When a surface O atom (bonded to Si, and to Al of the adsorbate; 0.3 Å below the adsorbate-free surface's top heavy atom) beside the adsorbed product of the step O-AlMe(OiPr)* + H2O → O-Al(OH)(OiPr)* + CH4 (earlier: AlMe2(OiPr) monomer binds at O-H and loses Me as CH4) on α-cristobalite SiO2(101) with 4.9 single silanols per nm² (coverage 0.61 per nm²) is calculated with HSE06 ΔSCF on r²SCAN+rVV10 geometries (remark: its lab check passed, but had no case like this; the product may have lower forms), the O 1s XPS binding energy referred to the vacuum level of the surface before adsorption and calibrated to a single measured peak is 536.90 eV and the ΔBE(O 1s) vs. the substrate peak is -1.05 eV.
When an O atom (bonded to 4 Zn; 3.95 Å from the defect) at interstitial H (charge +1; as a hydroxyl; nearest metals Zn at 2.4 Å, Zn at 2.5 Å, Zn at 2.6 Å, In at 2.7 Å and Zn at 2.8 Å) in amorphous In-Zn oxide (In:Zn = 1:3) is calculated with DFT (r2SCAN) (remark: not checked against measurements; a learned potential made the glass; includes a lasting rearrangement of the glass; without the cell's charged background, about 0.2 eV higher per unit of positive charge; with the core hole its sign may differ), the ΔE_B(O 1s, initial state) with respect to the pristine-film O average is 0.08 eV and the O 1s binding energy shift in the initial-state approximation, relative to the same atom without the defect is 0.11 eV.
We ran HSE06 on r²SCAN geometries on a Ga atom (bonded to 4 O; 3.73 Å from the defect) at interstitial H (charge -1; as a hydroxyl; nearest metals Ga at 2.4 Å, Zn at 2.5 Å, Zn at 2.5 Å, Zn at 2.6 Å and Zn at 3.0 Å) in Ga-Zn-O in the amorphous phase (Ga:Zn at. ratio 1:5) (remark: such values missed their lab check; a learned potential made the glass; it may ionize in a larger cell; metals trap two of the electrons, and in HSE06 such forms are almost never as stable as charge +1; includes a lasting rearrangement of the glass) and found that its ⁷¹Ga QCC (C_Q) is -20.1 MHz.
We ran ωB97M-V/C-PCM//B3LYP-D4 on the aqueous cleavage of the Si-H bond of Si(SiH3)3-H (a cluster model of silicon) by HO2⁻ (keeping its O-O bond) (explicit solvation by 3 further H2O, 1 mol dm⁻³ etchant, by an associative mechanism) (remark: this method missed its lab check; the change with temperature is unreliable) and found that its log10 of the pseudo-first-order Eyring rate constant per bond in s⁻¹ at 80 °C and 1 mol/L etchant is 0.1.
When Si on Al's site next to a vacancy of O in alpha-Al2O3 in R-3c (charge 0, spin 1/2, about C1 symmetry, nucleus: O with 4 Al at 1.84 to 2.04 Å, 4.18 Å from the atom with the most spin) is calculated with r²SCAN on HSE06 geometries (remark: this charge is never the stable one; in a test radical the isotropic part was over 25% off the all-electron value), the ¹⁷O hyperfine coupling (A_xx + A_yy + A_zz)/3 is -60.2 MHz and the axial component of the ¹⁷O hyperfine tensor, (A∥ − A_iso)/2 is -5.79 MHz.
We ran ωB97M-V/SMD//B3LYP-D4 with no outer waters on the aqueous [SiO(C₂H₃NO₂)(OH)₂]²⁻ ion (tetrahedral, singlet, ligand bound by 1 O on N; ligand, in any protonation state: acetohydroxamate) and found that its ε_HOMO is -8.337 eV, its ε_LUMO (orbital may be diffuse) is 0.946 eV, its implicit solvation energy is -892.8 kJ mol⁻¹ and its magnitude of the dipole moment with the center of mass as origin is 4.74 D.
When an O vacancy near the interface of SiO2 on Si3N4 (0.4 Å into the amorphous SiO2 from interface 1, at a site bonded to 2 Si) is calculated with hybrid DFT (HSE06) (remark: one site in one model; shallow levels aren't counted; the carrier is trapped on other atoms nearby), the q(E_F = E_VBM), a-Si₃N₄ is 0.00 e and the stable defect charge for the Fermi level at the bottom of the conduction band of amorphous Si₃N₄ is -2 e.
We ran RPBE on rescaled rev-vdW-DF2 geometries on Al_Co in CoSi(100) (Co/Si-terminated, site depth 0.1 Å) (remark: the same calculation in rev-vdW-DF2 missed its lab check on pure metals; the clean slab may be magnetic) and found that its formation energy of substitutional Al on the Co site, referenced to solid Al and ferromagnetic solid Co is 0.44 eV.
When O at the asymmetric 33.6° grain boundary (-2 -13 5)/(-3 -3 2) (Σ33) in bcc Mo (lowest-energy configuration from the search, coverage 1.43 nm⁻²) is calculated with RPBE (remark: not checked against measurements), the Ē_seg per solute atom from the most stable bulk Mo site, negative if bound is -2.49 eV.
We ran r²SCAN+rVV10 on the etch step H(g) → H (on its neighbour Si), with the surface's Si-Si parted (the first reaction of H• near the Si-Si back bond of (*Si)2(*SiH)SiH) on Si(100)-(2×1):H with one H on each dimer atom (1.18 nm² slab cell) and found that its equilibrium length of the newly formed Si-H bond in the optimized product structure is 1.51 Å.
We ran r²SCAN+rVV10 on Pt(MeCp)Me3 adsorbed on chlorinated monoclinic HfO2(-111), with 2.3 terminal Cl and 6.9 bridging Cl per nm² (molecular adsorption, coverage 0.76 nm⁻²) and found that its surface deformation energy is 0.01 eV, its E(adsorbate in adsorbed geometry) − E(relaxed free adsorbate) is 0.03 eV, its interaction energy of the strained adsorbate and surface in the distortion/interaction analysis is -0.64 eV and its non-local van der Waals contribution to the adsorption energy is -0.48 eV.
We ran r²SCAN+rVV10 on a Cl atom (in C2H6ClSi; bonded to Si, and to Ru of the surface) of reacted SiMe2Cl2 (split into C2H6ClSi (on O and Ru) and Cl (on Ru)) on O(2×2)/Ru(0001) surface with hcp-site O at 1/4 ML coverage (adsorbate coverage of 0.99 per nm²) (remark: other products may be lower) and found that its Cl-Si bond distance is 2.14 Å, its Cl–Ru(surf) bond length is 2.58 Å and its height above the topmost non-hydrogen atom of the adsorbate-free surface is 1.3 Å.